We ran rev-vdW-DF2 on adsorbed CHCHCHCHCH on Rh(100) and found that its closest C(ads)–Rh(surf) contact is 2.03 Å, its closest H(ads)–Rh(surf) contact is 1.81 Å, its maximum C-C bond length within the adsorbate is 1.45 Å and its d(C–H) in the adsorbate is 1.18 Å.